Computed values

crystal & system & method & remark & mean change on doping in the bond vectors of cation layer 1 (counted from the polarization's positive face) [Å] & mean change on doping in the bond vectors of cation layer 2 (counted from the polarization's positive face) [Å] & mean change on doping in the bond vectors of cation layer 3 (counted from the polarization's positive face) [Å] & mean change on doping in the bond vectors of cation layer 4 (counted from the polarization's positive face) [Å] & mean change on doping in the bond vectors of cation layer 5 (counted from the polarization's positive face) [Å] & mean change on doping in the bond vectors of cation layer 6 (counted from the polarization's positive face) [Å] \\
\hline
freestanding ZnO thin film with (0001) orientation and 7 cation layers derived from the wurtzite structure (P63mc) & 2×2 cell, with 2 × (OH⁻ added on the positive face and H⁺ added on the negative face), doped with 1 Be for Zn per 36 Å² cell, dopants in the outermost cation layer at the polarization's negative face & r2SCAN+rVV10 & not checked against measurements & 0.00 & 0.00 & 0.01 & 0.01 & 0.02 & 0.05 \\